Calculated properties

With HSE06 on r²SCAN geometries, we obtain for an O atom (bonded to 2 Ga and 1 Zn; 2.74 Å from the defect) at an O vacancy (charge 0; the missing O was bonded to 2 Ga and 1 Zn; nearest metals Zn at 1.3 Å, Ga at 1.6 Å, Ga at 1.7 Å, Ga at 3.5 Å and In at 3.8 Å) in low-density a-InGaZnO4 (ρ = 4.75 g/cm³) (remark: such values missed their lab check; a learned potential made the glass) a ¹⁷O quadrupolar coupling constant C_Q of 5.11 MHz.